DFT results

crystal & symmetry & system & theory & result \\
\hline
CdIn₂SnAs₄ & I4̄2m, no. 121 & 300 K & r²SCAN+rVV10 & third-order anharmonic force in classically sampled thermal configurations as a percent of the harmonic force 19; four-phonon percentage of the total scattering rate of heat-carrying phonons 24; off-diagonal contribution to lattice thermal conductivity in percent 1 \\
strontium dialuminate (SrAl₄O₇) & C2/c, no. 15 & - & r²SCAN & electron-phonon contribution to the band gap temperature coefficient at room temperature (fixed lattice) -1.02 meV/K; band gap ZPR at fixed lattice parameters -708 meV; vibrational correction to the static bandgap at room temperature without lattice expansion -882 meV \\
Y₃RuO₇ & Amm2, no. 38 & - & r²SCAN & root-mean-square displacement of yttrium atoms along a at 298 K 0.066 angstrom; rms displacement of Y along the b axis at 298 K 0.070 angstrom; rms displacement of Y along c at 298 K 0.091 angstrom; root-mean-square displacement of ruthenium atoms along a at 298 K 0.050 angstrom; rms displacement of Ru along the b axis at 298 K 0.053 angstrom; rms displacement of Ru along c at 298 K 0.071 angstrom \\
Nd3NiGaS7 & P63 & at 300 K & r²SCAN & κ_lat 1.7 W/(m·K); κ_L (isotopically pure) 1.7 W/(m·K); lattice thermal conductivity including grain-boundary scattering (100 nm grains) 1.2 W/(m·K); phononic thermal diffusivity 0.97 mm²/s; constant-volume heat capacity 1.74 MJ/(m³ K); C_v-weighted anharmonic phonon linewidth as % of frequency 2.1 \\